Simulation summary

GeSiO4 (space group P21); PBEsol; CBM effective mass 0.56 m_0
WMo<sub>3</sub>O<sub>12</sub> (tungsten molybdenum oxide) (space group Pm); vdW-DF-C09; CBM effective mass 0.93 m_0
Na2O6BrCl (space group Cm); PBEsol (remark: doubtful); CBM effective mass 0.98 m_0
Na<sub>2</sub>CO<sub>3</sub> (space group C2/m), +2% biaxial strain in the (010) plane; PBE; CBM effective mass 0.61 m_0
HfZr<sub>3</sub>O<sub>8</sub> (hafnium zirconium oxide) (space group P-4m2), +1.6% biaxial strain in the (001) plane; r²SCAN; CBM effective mass 0.86 m_0
CuAu-ordered AlInAs<sub>2</sub> (space group P-4m2), +2.4% biaxial strain in the (001) plane; PBE; CBM effective mass 0.05 m_0
AlSb (aluminum antimonide) (space group F-43m); r²SCAN (remark: doubtful: the k-points may have missed a band edge, or a crossing of bands); CBM effective mass 0.34 m_0; vs experimental value: electron mass = 0.39 m_e (300 K)
WMoS<sub>3</sub>Te (space group P2<sub>1</sub>/m); r2SCAN+rVV10 (remark: doubtful); CBM effective mass 0.57 m_0
lithium formate monohydrate (LiCH<sub>3</sub>O<sub>3</sub>), -1.5% biaxial strain in the (001) plane, other dimensions held; PBEsol+D3; CBM effective mass 2.83 m_0
NaLaHf<sub>2</sub>O<sub>6</sub> (sodium lanthanum hafnium oxide) (space group I-42m); BLYP; CBM effective mass 1.74 m_0
HfTi<sub>2</sub>ZrO<sub>8</sub> (hafnium titanium zirconium oxide) (space group Pmm2), +1.8% shear strain between [010] and [001]; PBEsol; CBM effective mass 0.71 m_0
GaAlSb2 (space group P3m1); LDA; CBM effective mass 0.11 m_0
Mg<sub>3</sub>SeTe<sub>2</sub> (space group Imm2); LDA; CBM effective mass 0.16 m_0
ZrSi2N4 (space group Pm), -3.6% uniaxial strain along [010]; GFN1-xTB (tight binding) (remark: doubtful); CBM effective mass 3.73 m_0
Cd3Sc2SiO8 (space group Cm); LDA; CBM effective mass 0.30 m_0
B<sub>3</sub>NP<sub>2</sub> (space group P3m1); GFN1-xTB (tight binding); CBM effective mass 0.49 m_0
Pb<sub>2</sub>TiSnO<sub>6</sub> (lead titanium tin oxide) (space group Pmm2); PBE; CBM effective mass 0.59 m_0
CdHg2Te3 (space group C2); PBEsol (remark: doubtful); CBM effective mass 0.41 m_0
YAg<sub>2</sub>ScH<sub>8</sub> (yttrium silver scandium hydride) (space group I-4); LDA; CBM effective mass 0.45 m_0
Zn<sub>3</sub>S<sub>2</sub>Se (space group Cm); PBEsol; CBM effective mass 0.15 m_0
ScInN<sub>2</sub> (scandium indium nitride) (space group R-3m), at 4 GPa; PBEsol; CBM effective mass 0.70 m_0
K2NaAsCl6 (space group No. 225); r²SCAN; CBM effective mass 0.56 m_0
Pd<sub>3</sub>P<sub>2</sub>S<sub>8</sub> (space group P-3m1), +3% uniaxial strain along [1-100], other dimensions held; PBE+D3(BJ); CBM effective mass 1.05 m_0
half-Heusler TaFeSb; r²SCAN; CBM effective mass 0.35 m_0
RbCa<sub>4</sub>AsO<sub>3</sub> (space group P-6m2), on the lattice of KCa4AsO3; revTPSS; CBM effective mass 0.39 m_0
orthorhombic CaHfO3 (space group Pnma), +1.5% biaxial strain in the (100) plane, other dimensions held; LDA; CBM effective mass 0.78 m_0
GaB<sub>2</sub>N<sub>2</sub>P (space group Cm); r²SCAN; CBM effective mass 0.69 m_0
BaPbTiSnO6 (space group I-4); PBEsol; CBM effective mass 0.48 m_0
ScPb2TaO6 (space group Pmm2); optB88-vdW; CBM effective mass 0.33 m_0
monoclinic LiYO<sub>2</sub> (space group P2<sub>1</sub>/c), -1.2% biaxial strain in the (001) plane; PBE; CBM effective mass 0.48 m_0
InGa<sub>4</sub>AlN<sub>6</sub> (indium gallium aluminum nitride) (space group P3m1); mBJ; CBM effective mass 0.26 m_0
scheelite SrWO4 (space group I41/a); SCAN; CBM effective mass 3.02 m_0